First-principles data

Compound, Symmetry, System, Theory, Remark, Result, expt.
cubic NiSbSe, "P213, No. 198", -, PBEsol + spin-orbit coupling, -, T_c assuming an effective Coulomb repulsion μ* of 0.10 0.00 K; T_c assuming an effective Coulomb repulsion μ* of 0.16 0.00 K, -
half-Heusler HfIrSb, -, -, r²SCAN, signs depend on the cell's orientation, piezoelectric modulus d14 -2.2 pC/N, -
monoclinic NdY3S6, "P21/m, No. 11", -, r²SCAN, -, rms atomic displacement of neodymium per Cartesian direction at 298 K 0.082 angstrom; rms atomic displacement of yttrium per Cartesian direction at 298 K 0.086 angstrom; rms atomic displacement of sulfur per Cartesian direction at 298 K 0.088 angstrom, -
monoclinic SrCoTeO5, "C2/c, No. 15", -, r2SCAN+U and HSE06, -, ε_s 11.4, -
tetragonal CaHfO3, "P4mm, No. 99", -, r²SCAN, -, centre wavenumber of the strongest Raman band 76 cm^-1; area % of the strongest Raman peak 46; Raman efficiency of the strongest peak 260 ×10⁻⁹ per cm per sr; sum of the scattering efficiencies of all Raman lines 570 ×10⁻⁹ per cm per sr; average ion-clamped dielectric constant 3.88, -
rhombohedral MgGa2TiO6, "R3, No. 146", -, r²SCAN, signs depend on the cell's orientation, piezoelectric stress constant (e11) -0.80 C/m2; piezoelectric stress constant (e14) 0.48 C/m2; piezoelectric stress constant (e15) -0.11 C/m2; piezoelectric stress constant (e22) -0.03 C/m2; piezoelectric stress constant (e31) 0.18 C/m2; piezoelectric stress constant (e33) 0.07 C/m2, -
orthorhombic K2Ag2GeS4, "Fddd, No. 70", -, r²SCAN, -, rms atomic displacement of potassium per Cartesian direction at 0 K 0.073 angstrom; rms atomic displacement of silver per Cartesian direction at 0 K 0.055 angstrom; rms atomic displacement of germanium per Cartesian direction at 0 K 0.044 angstrom; rms atomic displacement of sulfur per Cartesian direction at 0 K 0.059 angstrom, -
BiCuP2Se6, R-3, -, r2SCAN+rVV10, -, average vibrational frequency of the bismuth atoms 75 cm^-1; average vibrational frequency of the copper atoms 116 cm^-1; average vibrational frequency of the phosphorus atoms 362 cm^-1; average vibrational frequency of the selenium atoms 136 cm^-1, -
rhombohedral CuSbS3, "R-3, No. 148", electrons, HSE06 + spin-orbit coupling, -, Seebeck coefficient α for a doping density of 1e+18/cm³ at 300 K -276 μV/K; Seebeck coefficient α for a doping density of 1e+19/cm³ at 300 K -134 μV/K; Seebeck coefficient α for a doping density of 1e+20/cm³ at 300 K -86 μV/K; Seebeck coefficient α for a doping density of 1e+21/cm³ at 300 K -22 μV/K, -
tetragonal Ba3Hf2Se7, "I4/mmm, No. 139", -, r2SCAN + spin-orbit coupling, "The undoped crystal's own electrons and holes change the coefficient by 10 μV/K or more up to 10¹⁸ per cm³ at 600 K and up to 10¹⁹ at 900 K, and the second set's often at heavier doping and lower temperature too. Those values, of which some even have their sign reversed, hang on the gap, and on giving electrons and holes the same relaxation time. r2SCAN usually makes a gap too narrow. HSE06 gives these bands a gap of 0.94 eV", intrinsic Seebeck coefficient at 300 K -634 μV/K; intrinsic Seebeck coefficient at 600 K -425 μV/K; intrinsic Seebeck coefficient at 900 K -309 μV/K, -
Sn4As3, R-3m, -, r²SCAN, -, plasma energy ħω_p along a 5.5 eV; plasma energy along the c axis 3.8 eV, -
hexagonal Ba3Pt2ZrO9, "P63/mmc, No. 194", electrons, HSE06 + spin-orbit coupling, -, Seebeck coefficient α for a doping density of 1e+18/cm³ at 600 K -778 μV/K; Seebeck coefficient α for a doping density of 1e+19/cm³ at 600 K -580 μV/K; Seebeck coefficient α for a doping density of 1e+20/cm³ at 600 K -384 μV/K; Seebeck coefficient α for a doping density of 1e+21/cm³ at 600 K -200 μV/K, -
tetragonal Sr2FeO3Br, "P4/nmm, No. 129", at 600 kelvin, r2SCAN+U+rVV10, -, phonon frequency at 50% of cumulative κ_lat (grain size 100 nm) 72 cm^-1; phonon frequency at 90% of cumulative κ_lat (grain size 100 nm) 359 cm^-1, -
CuMg2InS4, I-42m, -, r²SCAN, -, electronic dielectric constant 5.42; ε_ionic 2.51; n 2.33; Δn 0.108; sub-bandgap reflectance 0.159; high-frequency polarizability α_∞ 25.0 Å³ per formula unit, -
cubic Pt3Ga7, "Im-3m, No. 229", -, r²SCAN, -, rms atomic displacement of platinum per Cartesian direction at 298 K 0.073 angstrom; rms atomic displacement of gallium per Cartesian direction at 298 K 0.096 angstrom, -
tetragonal USnTe, "P4/nmm, No. 129", -, r2SCAN+rVV10, -, first-neighbor distance r(Sn–Sn) 3.02 angstrom; shortest U–Te bond length 3.15 angstrom, -
monoclinic As2O3, "P21, No. 4", -, r²SCAN, -, "index of refraction (polarization at polar angle 11° from z, azimuth 0° from x) 1.811; refractive index for polarisation parallel to the b-axis 1.961; index of refraction (polarization at polar angle 79° from z, azimuth 180° from x) 1.998", As2O3 (claudetite): refractive index 1.92 (biaxial crystal)
monoclinic SrMn4O8, "C2/m, No. 12", -, r2SCAN+U, -, heat of formation -2.17 eV atom⁻¹, -
orthorhombic Sr2CdAs2, "Cmc21, No. 36", electrons, r2SCAN + spin-orbit coupling, -, Seebeck coefficient α for a doping density of 1e+18/cm³ at 300 K -246 μV/K; Seebeck coefficient α for a doping density of 1e+19/cm³ at 300 K -91 μV/K; Seebeck coefficient α for a doping density of 1e+20/cm³ at 300 K -28 μV/K, -
tetragonal Li2BeSiTe4, "I-4, No. 82", -, r2SCAN+rVV10, -, Te c-axis RMS displacement at 298 K 0.127 angstrom; rms displacement of Te perpendicular to c at 298 K 0.118 angstrom, -
triclinic ZrF4, "P-1, No. 2", at 300 kelvin, r²SCAN, -, a-axis phonon thermal conductivity κ_ph 3.3 W/m-K; κ_lat (b axis) 3.4 W/m-K; lattice thermal conductivity along the c axis 2.6 W/m-K, -
monoclinic CaNi2O4, "P2/c, No. 13", at 300 kelvin, r2SCAN+U, -, frequency below which phonons contribute 50% of κ_L 82 cm^-1; frequency below which phonons contribute 90% of κ_L 219 cm^-1, -
triclinic HfZrO4, "P-1, No. 2", electrons, PBEsol on HSE06 bands, -, carrier drift mobility (300 K) 19 cm²/(V s); weighted mobility (T = 300 K) 55 cm²/(V s); diffusion coefficient D at 300 K 0.49 cm²/s; transport relaxation time τ at 300 K 18 fs; percent of resistivity from LA and TA phonons (rounded to the nearest 5%) 10; conductivity mass (300 K) 1.6 m_e, -
monoclinic Cu3PSe3S, "Cm, No. 8", -, r²SCAN, -, average on-site IFC (Cu) 68 N/m; average on-site IFC (P) 210 N/m; average on-site IFC (Se) 136 N/m; average on-site IFC (S) 151 N/m, -
rhombohedral Ca2Pt3O8, "R-3m, No. 166", at 600 kelvin, r²SCAN, -, size of cubic forces relative to harmonic forces in per cent for classical thermal motion 19; 4ph percentage of the scattering rate of heat-carrying modes 6; coherences' conductivity κ_C as a percentage of total lattice thermal conductivity 3, -
Sm2InGe2, P4/mbm, -, r²SCAN, -, a-axis resistivity at 300 K 65 μΩ-cm; resistivity ρ_c at T = 300 K 36 μΩ-cm, -
monoclinic GdS2, "P21/c, No. 14", at 300 kelvin, r²SCAN, -, median mean free path of heat carriers 20 nm; v_median of heat-carrying phonons 2.4 km s⁻¹; median lifetime of heat-carrying phonons 8.5 ps, -
tetragonal Al2GeTe, "I-42d, No. 122", electrons, HSE06 + spin-orbit coupling, -, Seebeck coefficient α for a doping density of 1e+18/cm³ at 600 K -574 μV/K; Seebeck coefficient α for a doping density of 1e+19/cm³ at 600 K -377 μV/K; Seebeck coefficient α for a doping density of 1e+20/cm³ at 600 K -191 μV/K; Seebeck coefficient α for a doping density of 1e+21/cm³ at 600 K -69 μV/K, -
rhombohedral CsNdTe2, "R-3m, No. 166", -, r2SCAN + spin-orbit coupling, -, "intrinsic σ/τ along the a axis at 600 K 4.3e-05 ×10¹⁸ per Ω m s; intrinsic σ/τ along the a axis at 900 K 0.0045 ×10¹⁸ per Ω m s; conductivity-to-relaxation-time ratio (undoped, c direction, 600 K) 1.5e-05 ×10¹⁸ per Ω m s; conductivity-to-relaxation-time ratio (undoped, c direction, 900 K) 0.0015 ×10¹⁸ per Ω m s", -
rhombohedral Ge4Te3Se, "R3m, No. 160", -, r2SCAN+rVV10, -, average on-site IFC (Ge) 64 N/m; average on-site IFC (Te) 77 N/m; average on-site IFC (Se) 79 N/m, -
tetragonal YbBi2O4Br, "P4/mmm, No. 123", -, r²SCAN, without LO-TO splitting, top zone-centre optical mode 546 cm^-1, -
orthorhombic Li3AuS2, "Ibam, No. 72", -, r²SCAN, -, ε_s 9.2, -